Simulation summary

Crystal; Symmetry; System; Functional; Remark; Result
surface reaction CH3CCH_ads → CH3CC_ads + H_ads on single-crystal Ru(10-15); -; -; harmonic transition-state theory on rev-vdW-DF2; this method missed its lab check on barriers; "log10 of the forward rate constant in s⁻¹ at 200 °C 12.4; log10 of the forward rate constant in s⁻¹ at 300 °C 12.6; log10 of the forward rate constant in s⁻¹ at 400 °C 12.7; log10 of the reverse rate constant in s⁻¹ at 300 °C, per site at unit coverages 7.1; log10 of the fraction of gas-phase collisions with the surface that lead to reaction at 300 °C 0.0"
elementary step TaCl3* + * → TaCl2* + Cl* on Al3Ta(110) with Al termination; -; -; optB88-vdW//rev-vdW-DF2; this method puts whole depositions too far uphill; reaction energy relative to isolated adsorbed species, without coadsorbate interactions 0.01 eV
amorphous 5:1:6 indium-gallium-zinc oxide; -; "In atom (neighbours O at 2.07, 2.15, 2.17, 2.20, 2.28 and 2.30 Å; nearest metal Zn at 2.90 Å; 3.91 Å from the defect) at interstitial H (charge 0; as H on metal; nearest metals Zn at 1.6 Å, Zn at 1.8 Å, Zn at 2.4 Å, Zn at 3.2 Å and Zn at 3.3 Å)"; DFT (r2SCAN); "a learned potential made the glass; the structure isn't a minimum in HSE06; this form is never the stable one in HSE06"; "Ns↑ − Ns↓ in the atom's PAW sphere -0.001 electrons; p-electron spin moment of the atom within its PAW sphere -0.001 electrons; d-orbital spin population in the atom's PAW sphere 0.001 electrons"
NH3 adsorbed on the bare (111) facet of Cu; -; coverage 1.14 per nm², intact; vdW-DF2; the same calculation in r2SCAN+rVV10 missed its lab check; adsorption energy E_ads (negative = exothermic) -0.49 eV
tantalum disilicide (TaSi2); P6222, #180; platinum diffusion by exchange with a vacancy, on Ta's site, paired with a vacancy of Ta; RPBE on r²SCAN geometries; "the same calculation in r2SCAN missed its lab check; an upper bound"; activation energy for diffusion with a frozen-in vacancy concentration 5.06 eV
α-alumina; R-3c, #167; oxygen self-interstitial (O_{i}), charge 0, C2 symmetry, local vibrational mode: the only one, mainly a stretch of O-O; DFT (r2SCAN); its lab check passed, but had no case like this; "harmonic ¹⁶O → ¹⁸O isotope shift for the defect O atom -27.3 cm^-1; harmonic ¹⁶O → ¹⁸O isotope shift for an O atom 1.46 Å from the defect O atom -27.4 cm^-1"
amorphous In-Ga oxide (In:Ga = 1:2); -; "metal with a share of the trapped electrons at interstitial H (charge -1; with two electrons trapped on metals)"; DFT (r2SCAN); "such values missed their lab check, which had only other elements; a learned potential made the glass; some sites may ionize in a larger cell; most sites include a lasting rearrangement of the glass; most sites are probably less stable than at charge +1"; "12-site mean of the magnitude of C_Q = eQV_zz/h for In-115 where the atom in question is In 276 MHz; min. absolute ¹¹⁵In QCC (C_Q, 12 In sites) 149 MHz; maximum magnitude of the ¹¹⁵In quadrupolar coupling constant C_Q over 12 In sites 424 MHz; standard deviation (1σ) of the magnitude of the ¹¹⁵In quadrupolar coupling constant C_Q over 12 In sites 72 MHz; mean magnitude of the ¹¹⁵In quadrupolar coupling constant C_Q over the 3 sites coordinated by 3 O 363 MHz; mean magnitude of the ¹¹⁵In quadrupolar coupling constant C_Q over the 5 sites coordinated by 4 O 277 MHz"
H2 on the 2×1 Si(100) surface, each dimer half OH- and half H-terminated, with the OH ends all on one side of the row; -; coverage 0.85 per nm², intact; rev-vdW-DF2//r²SCAN+rVV10; not checked against measurements; adsorption energy E_ads (negative = exothermic) -0.07 eV
extra zinc atom in a borosilicate glass with four B to 15 Si atoms; -; Fermi level at mid-gap; DD-PBE0 on r²SCAN geometries; "not checked against measurements; the glass is a bond-switching model; no lower charge was tried"; minimum-energy charge state q 0.00 e
c-boron phosphide; -; gallium at the boron position (Ga_{B}); r²SCAN with HSE06 band edges; -; only stable charge state 0.00 e
Cu2O(100) with a bridging OH density of 5.6 nm⁻², as a model of the native oxide on Cu; -; "reaction [C6H6N]* + HfCl4 → Cl* + [C6H6N]HfCl3 at a full inhibitor layer of aniline (bound by aniline + OH* → C6H6N* + H2O; 4.2 per nm²), less one molecule per cell,, 1.43 nm² cell"; HSE06-D3(BJ)//r²SCAN+rVV10; "not checked against measurements; a surface atom is drawn up, over an unknown barrier"; E(separated products) − E(separated reactants) 0.43 eV
tetragonal germanium dioxide; -; nitrogen at the oxygen position (N_{O}), charge 0, spin 1/2, about C2v symmetry, nucleus: Ge with 5 O at 1.86 to 1.92 Å and 1 N at 1.91 Å, 1.91 Å from the atom with the most spin, mean of 2 alike; PBEsol on HSE06 geometries; the isotropic part lacks core polarization; "⁷³Ge isotropic HF parameter a 17.9 MHz; ⁷³Ge anisotropic hf coupling A_aniso (A∥ = A_iso + 2A_aniso) 0.37 MHz"
clean Ge(001)-2×1 at an in-plane strain of −3.0%; -; reaction SiH3CH3(g) → SiH2CH3* + H* (dissociative adsorption) at the two atoms of one dimer (bare Ge and bare Ge), 2.41 nm² cell; HSE06-D3(BJ)//r²SCAN+rVV10; r2SCAN+rVV10 missed its lab check on barriers; "surface reaction barrier from the adsorbed reactant, E_act 0.76 eV; ETS − E(separated reactants) 0.13 eV; reverse reaction barrier 1.83 eV; overall energy barrier (largest rise from any state to a later one) 0.76 eV"
gas-phase reaction Al(CH3CH(CH2)CH3)2(dmap) → AlH(CH3CH(CH2)CH3)(dmap) + CH3C(CH2)CH3; -; dmap: 1-dimethylamino-2-propoxide; rev-vdW-DF2//PBE0-D3(BJ); the same calculation in ωB97M-V missed its lab check; heat of reaction, ΔH, at 298 K 91.6 kJ/mol
aqueous [LaCl2(H2O)7]⁺; -; capped square antiprismatic, singlet; B3LYP-D4/C-PCM with no outer waters; -; "shortest lanthanum–chlorine bond length 2.951 Å; La–Cl bond length (max) 3.066 Å; shortest La–O(water) distance 2.639 Å; maximum La–O(water) bond length 2.678 Å"
Ru(cyclo[CH2CHCHCHCHCH])(CO)3 adsorbed on Al-terminated RuAl(100); -; -; rev-vdW-DF2; some starts fell apart, so it may be short-lived; "adsorbate net charge from Bader charge analysis -2.60 e; adsorption-induced work function change at a coverage of one adsorbate per 1.61 nm² 0.83 eV; highest-frequency harmonic mode of the adsorbate 3064 cm^-1"